Simulation summary

With HSE06@PBE, we obtain for Sn3PtS7Se (R3m) (+0.5% uniaxial strain along [0001]) a calculated Eg^dir of 1.491 eV.